First-principles data

Task: estimate the PBEsol on r2SCAN+rVV10 geometries result for a free-standing (100) film of 8 cation layers cut from tetragonal (P42/nmc) Hf0.5Zr0.5O2 (indexed on a 3.6 × 3.6 × 5.2 Å cell, Hf and Zr in alternate planes, with 4 H2O taken up on each face per 37 Å² cell) (remark: not checked against measurements).
Answer: E − E_ref (ref.: bulk monoclinic P21/c with isolated H2O at 0 K) -61.0 meV per cation and parent bulk phase energy with the monoclinic (P21/c) bulk set to zero 106.7 meV per cation